| crystal | system | functional | remark | result |
|---|---|---|---|---|
| amorphous InGaZnO_x (In/Ga/Zn molar ratio 5/1/6) | Ga atom (bonded to 4 O; 3.63 Å from the defect) at interstitial H (charge -1; as H on metal; nearest metals Zn at 1.6 Å, Zn at 1.7 Å, In at 2.7 Å, In at 3.4 Å and Ga at 3.6 Å) | r²SCAN | not checked against measurements; a learned potential made the glass; usually not the lowest form at this charge; includes a lasting rearrangement of the glass; without the cell's charged background, about 0.2 eV higher per unit of positive charge; with the core hole its sign may differ | ΔEB(Ga 1s, initial state) with respect to the pristine-film Ga average -0.37 eV; initial-state chemical shift of the Ga 1s XPS binding energy from the same atom's defect-free value -0.19 eV |
| a-InGaZnO₄ (low density, 5.24 g/cc) | Ga atom (neighbours O at 1.83, 1.86 and 1.96 Å; H at 1.55 Å; nearest metal Ga at 3.06 Å; 1.55 Å from the defect) at an O vacancy holding one H (charge -1; as H on metal; the missing O was bonded to 2 Ga and 1 Zn; nearest metals Ga at 2.0 Å, Ga at 2.2 Å, In at 2.6 Å, Zn at 2.6 Å and Ga at 3.3 Å) | r²SCAN | not checked against measurements; a learned potential made the glass; it may ionize in a larger cell; metals trap two of the electrons, and in HSE06 such forms are almost never as stable as charge +1; without the cell's charged background, about 0.2 eV higher per unit of positive charge; with the core hole its sign may differ | ΔEB(Ga 1s, initial state) with respect to the pristine-film Ga average -0.17 eV; initial-state chemical shift of the Ga 1s XPS binding energy from the same atom's defect-free value 0.01 eV |
| gallium zinc oxide (amorphous, 1 Ga per 1 Zn) | Ga atom (bonded to 4 O; 2.31 Å from the defect) at interstitial H (charge -1; as a hydroxyl; nearest metals Ga at 2.3 Å, Zn at 2.5 Å, Zn at 2.8 Å, Zn at 2.9 Å and Zn at 3.0 Å) | r²SCAN | not checked against measurements; a learned potential made the glass; metals trap two of the electrons, and in HSE06 such forms are almost never as stable as charge +1; includes a lasting rearrangement of the glass; without the cell's charged background, about 0.2 eV higher per unit of positive charge; with the core hole its sign may differ | ΔEB(Ga 1s, initial state) with respect to the pristine-film Ga average 0.06 eV; initial-state chemical shift of the Ga 1s XPS binding energy from the same atom's defect-free value -0.07 eV |
| amorphous Ga₂O₃ | Ga atom (bonded to 5 O; 3.71 Å from the defect) at an O vacancy (charge 0; the missing O was bonded to 3 Ga; nearest metals Ga at 1.5 Å, Ga at 1.6 Å, Ga at 2.5 Å, Ga at 3.3 Å and Ga at 3.3 Å) | r²SCAN | not checked against measurements; a learned potential made the glass; with the core hole its sign may differ | ΔEB(Ga 1s, initial state) with respect to the pristine-film Ga average 0.18 eV; initial-state chemical shift of the Ga 1s XPS binding energy from the same atom's defect-free value 0.09 eV |
| amorphous InGaZnO_x (In/Ga/Zn molar ratio 2/2/1) | Ga atom (bonded to 4 O; 3.04 Å from the defect) at interstitial H (charge -1; as H on metal; nearest metals Ga at 1.7 Å, Zn at 1.7 Å, In at 3.0 Å, Ga at 3.0 Å and In at 3.2 Å) | r²SCAN | not checked against measurements; a learned potential made the glass; usually not the lowest form at this charge; includes a lasting rearrangement of the glass; without the cell's charged background, about 0.2 eV higher per unit of positive charge; with the core hole its sign may differ | ΔEB(Ga 1s, initial state) with respect to the pristine-film Ga average -0.24 eV; initial-state chemical shift of the Ga 1s XPS binding energy from the same atom's defect-free value -0.04 eV |
| amorphous InGaZnO_x (In/Ga/Zn molar ratio 1/3/2) | Ga atom (bonded to 5 O; 3.49 Å from the defect) at an O vacancy holding one H (charge +1; as H on metal; the missing O was bonded to 1 Ga and 3 Zn; nearest metals Ga at 1.7 Å, Zn at 2.1 Å, Zn at 2.1 Å, Zn at 2.3 Å and Ga at 3.0 Å) | r²SCAN | not checked against measurements; a learned potential made the glass; without the cell's charged background, about 0.2 eV higher per unit of positive charge; with the core hole its sign may differ | ΔEB(Ga 1s, initial state) with respect to the pristine-film Ga average 0.07 eV; initial-state chemical shift of the Ga 1s XPS binding energy from the same atom's defect-free value 0.04 eV |
| amorphous InGaZnO_x (In/Ga/Zn molar ratio 2/1/3) | Ga atom (bonded to 4 O; 3.63 Å from the defect) at interstitial H (charge -1; as H on metal; nearest metals Zn at 1.6 Å, Zn at 1.9 Å, Zn at 2.8 Å, Zn at 3.0 Å and In at 3.1 Å) | r²SCAN | not checked against measurements; a learned potential made the glass; the structure isn't a minimum in HSE06; usually not the lowest form at this charge; without the cell's charged background, about 0.2 eV higher per unit of positive charge; with the core hole its sign may differ | ΔEB(Ga 1s, initial state) with respect to the pristine-film Ga average 0.21 eV; initial-state chemical shift of the Ga 1s XPS binding energy from the same atom's defect-free value 0.09 eV |
| amorphous InGaZnO_x (In/Ga/Zn molar ratio 2/1/1) | Ga atom (bonded to 4 O; 3.37 Å from the defect) at an O vacancy holding one H (charge +1; as H on metal; the missing O was bonded to 1 Ga and 2 Zn; nearest metals Ga at 1.9 Å, Zn at 2.0 Å, Zn at 2.8 Å, Zn at 3.0 Å and Zn at 3.3 Å) | r²SCAN | not checked against measurements; a learned potential made the glass; without the cell's charged background, about 0.2 eV higher per unit of positive charge; with the core hole its sign may differ | ΔEB(Ga 1s, initial state) with respect to the pristine-film Ga average -0.15 eV; initial-state chemical shift of the Ga 1s XPS binding energy from the same atom's defect-free value 0.09 eV |
| amorphous InGaZnO_x (In/Ga/Zn molar ratio 1/1/4) | Ga atom (bonded to 4 O; 3.00 Å from the defect) at an O vacancy holding one H (charge +1; as H on metal; the missing O was bonded to 1 In and 2 Zn; nearest metals Zn at 1.8 Å, In at 2.0 Å, Zn at 3.0 Å, Zn at 3.1 Å and Ga at 3.1 Å) | r²SCAN | not checked against measurements; a learned potential made the glass; without the cell's charged background, about 0.2 eV higher per unit of positive charge; with the core hole its sign may differ | ΔEB(Ga 1s, initial state) with respect to the pristine-film Ga average 0.11 eV; initial-state chemical shift of the Ga 1s XPS binding energy from the same atom's defect-free value 0.02 eV |
| indium gallium oxide (amorphous, 1 In per 1 Ga) | Ga atom (bonded to 4 O; 3.76 Å from the defect) at an O vacancy holding one H (charge +1; as H on metal; the missing O was bonded to 2 In and 2 Ga; nearest metals In at 2.2 Å, Ga at 2.4 Å, Ga at 2.4 Å, In at 2.8 Å and Ga at 3.4 Å) | r²SCAN | not checked against measurements; a learned potential made the glass; without the cell's charged background, about 0.2 eV higher per unit of positive charge; with the core hole its sign may differ | ΔEB(Ga 1s, initial state) with respect to the pristine-film Ga average -0.19 eV; initial-state chemical shift of the Ga 1s XPS binding energy from the same atom's defect-free value -0.13 eV |
| amorphous In-Ga-Zn oxide (In:Ga:Zn = 1:3:6) | Ga atom (neighbours O at 1.78, 1.81, 1.87 and 1.92 Å; nearest metal Zn at 2.84 Å), defect-free, quenched sample 2 | r²SCAN | not checked against measurements; a learned potential made the glass | ΔEB(Ga 1s, initial state) with respect to the pristine-film Ga average 0.37 eV |
| indium gallium oxide (amorphous, 2 In per 1 Ga) | Ga atom (bonded to 4 O; 3.25 Å from the defect) at interstitial H (charge -1; as a hydroxyl; nearest metals Ga at 2.4 Å, In at 2.7 Å, In at 2.8 Å, In at 2.8 Å and In at 3.2 Å) | r²SCAN | not checked against measurements; a learned potential made the glass; it may ionize in a larger cell; metals trap two of the electrons, and in HSE06 such forms are almost never as stable as charge +1; without the cell's charged background, about 0.2 eV higher per unit of positive charge; with the core hole its sign may differ | ΔEB(Ga 1s, initial state) with respect to the pristine-film Ga average 0.37 eV; initial-state chemical shift of the Ga 1s XPS binding energy from the same atom's defect-free value 0.29 eV |
| amorphous InGaZnO_x (In/Ga/Zn molar ratio 1/2/1) | Ga atom (bonded to 4 O; 3.64 Å from the defect) at interstitial H (charge +1; as a hydroxyl; nearest metals In at 2.7 Å, Ga at 2.9 Å, In at 2.9 Å, Ga at 3.2 Å and Ga at 3.3 Å) | r²SCAN | not checked against measurements; a learned potential made the glass; includes a lasting rearrangement of the glass; without the cell's charged background, about 0.2 eV higher per unit of positive charge; with the core hole its sign may differ | ΔEB(Ga 1s, initial state) with respect to the pristine-film Ga average 0.24 eV; initial-state chemical shift of the Ga 1s XPS binding energy from the same atom's defect-free value 0.19 eV |
| amorphous InGaZnO_x (In/Ga/Zn molar ratio 4/2/3) | Ga atom (bonded to 4 O; 3.59 Å from the defect) at interstitial H (charge +1; as a hydroxyl; nearest metals Zn at 2.4 Å, In at 2.4 Å, In at 2.7 Å, In at 2.8 Å and In at 3.0 Å) | r²SCAN | not checked against measurements; a learned potential made the glass; without the cell's charged background, about 0.2 eV higher per unit of positive charge; with the core hole its sign may differ | ΔEB(Ga 1s, initial state) with respect to the pristine-film Ga average -0.25 eV; initial-state chemical shift of the Ga 1s XPS binding energy from the same atom's defect-free value 0.03 eV |
| indium gallium oxide (amorphous, 1 In per 5 Ga) | Ga atom (bonded to 5 O; 3.23 Å from the defect) at interstitial H (charge -1; as H on metal; nearest metals Ga at 1.7 Å, In at 2.0 Å, Ga at 3.1 Å, Ga at 3.2 Å and Ga at 3.2 Å) | r²SCAN | not checked against measurements; a learned potential made the glass; usually not the lowest form at this charge; includes a lasting rearrangement of the glass; without the cell's charged background, about 0.2 eV higher per unit of positive charge; with the core hole its sign may differ | ΔEB(Ga 1s, initial state) with respect to the pristine-film Ga average -0.04 eV; initial-state chemical shift of the Ga 1s XPS binding energy from the same atom's defect-free value 0.04 eV |
| gallium zinc oxide (amorphous, 1 Ga per 5 Zn) | Ga atom (with a share of the trapped electrons; neighbours O at 1.84, 1.89 and 1.95 Å; nearest metal Zn at 2.34 Å; 2.46 Å from the defect) at an O vacancy holding one H (charge -1; as H on metal; the missing O was bonded to 2 Ga and 1 Zn; nearest metals Ga at 1.7 Å, Zn at 1.8 Å, Ga at 2.5 Å, Zn at 3.1 Å and Zn at 3.3 Å) | r²SCAN | not checked against measurements; a learned potential made the glass; metals trap two of the electrons, and in HSE06 such forms are almost never as stable as charge +1; without the cell's charged background, about 0.2 eV higher per unit of positive charge; with the core hole its sign may differ | ΔEB(Ga 1s, initial state) with respect to the pristine-film Ga average 0.05 eV; initial-state chemical shift of the Ga 1s XPS binding energy from the same atom's defect-free value 0.02 eV |
| indium gallium oxide (amorphous, 3 In per 1 Ga) | Ga atom (neighbours O at 1.85, 1.85 and 1.89 Å; H at 1.65 Å; nearest metal In at 3.33 Å; 1.65 Å from the defect) at an O vacancy holding one H (charge -1; as H on metal; the missing O was bonded to 2 In and 1 Ga; nearest metals In at 2.0 Å, In at 2.0 Å, In at 3.4 Å, In at 3.4 Å and In at 3.5 Å) | r²SCAN | not checked against measurements; a learned potential made the glass; metals trap two of the electrons, and in HSE06 such forms are almost never as stable as charge +1; without the cell's charged background, about 0.2 eV higher per unit of positive charge; with the core hole its sign may differ | ΔEB(Ga 1s, initial state) with respect to the pristine-film Ga average 0.18 eV; initial-state chemical shift of the Ga 1s XPS binding energy from the same atom's defect-free value 0.12 eV |